At the r²SCAN on HSE06 geometries level, a V_La-Hf_La pair in hexagonal La₂O₃ (charge +1, spin 1/2, about C1 symmetry, nucleus: La with 7 O at 2.26 to 2.81 Å, 3.35 Å from the atom with the most spin) (remark: a lower, rearranged state exists; the isotropic part lacks core polarization) shows an isotropic HFCC for lanthanum-139 of 17.9 MHz and a lanthanum-139 axial hyperfine parameter b (with A∥ = a + 2b) of 12.5 MHz.
According to PBEsol on HSE06 geometries, a Zr_Hf-La_Hf pair in monoclinic HfO₂ [P2₁/c, No. 14] (charge +1, spin 1, about C1 symmetry, nucleus: La with 7 O at 2.31 to 2.42 Å, part of the defect, 2.34 Å from the atom with the most spin) (remark: the isotropic part lacks core polarization) has an isotropic HFCC for lanthanum-139 of 67.8 MHz and a lanthanum-139 axial hyperfine parameter b (with A∥ = a + 2b) of -20.6 MHz.
At the DD-PBE0 on HSE06 geometries level, a V_O-La_Zr pair in monoclinic ZrO₂ [P2₁/c, No. 14] (charge 0, spin 1/2, on the O site with 3 Zr at a mean 2.09 Å, about C1 symmetry, nucleus: La with 7 O at 2.24 to 3.13 Å, part of the defect, 3.38 Å from the atom with the most spin) (remark: hardly checked against measurements for such a metal; the isotropic part lacks core polarization) shows an isotropic HFCC for lanthanum-139 of 334 MHz and a lanthanum-139 axial hyperfine parameter b (with A∥ = a + 2b) of 39.3 MHz.